(101) surface of α-cristobalite SiO$_2$ with 4.9 Q³ silanols per nm², reaction Ge-O-H* + InMe3 → Ge-O-InMe2* + CH4 (next cycle's ligand exchange; following O-H* + GeCl4 → O-GeCl3* + HCl and then O-GeCl3* + H2O → O-GeCl2(OH)* + HCl and then O-GeCl2(OH)* + H2O → O-GeCl(OH)2* + HCl and then O-GeCl(OH)2* + H2O → O-Ge(OH)3* + HCl; the grafted Ge is bonded to one O of the surface), 1.63 nm² surface cell by HSE06-D3(BJ)//r2SCAN+rVV10 with a CCSD(T) cluster correction (remark: r2SCAN+rVV10 missed its lab check on barriers) -> activation energy from the adsorbed state 0.83 eV, ΔE$_{TS}$ (vs. separated reactants) -0.11 eV, reverse activation barrier E$_a$,r with respect to the adsorbed products 1.69 eV, overall barrier for reaction and desorption, taken as the largest uphill energy difference from any earlier to any later state 0.83 eV